DFT results

- fluorinated monoclinic HfO₂(-111) with 18.3 × 10¹⁴ F atoms/cm², recoil ejection of HfF from the surface, outward normal kick, whole HfF moiety, anchored by 4 Hf-O and 4 Hf-F bonds, Hf 2.02 Å below the highest atom, 1.31 nm² cell, 0 K: PBEsol on r2SCAN geometries (remark: not checked against measurements) unrelaxed binding energy of HfF (cost of removal as a neutral unit, all atoms fixed) 19.66 eV
- rearranged form of amorphous SiO2 with free OH, then modified (added HF: 5.5 per nm²), recoil ejection of HF from the surface, kick along the outward normal to the group HF as a whole, which has no covalent bonds to the surface and whose F lies 2.78 Å below the highest atom, 1.45 nm² cell at 0 K: RPBE on r2SCAN geometries (remark: not checked against measurements; a learned potential made the glass) unrelaxed binding energy of HF (cost of removal as a neutral unit, all atoms fixed) 0.21 eV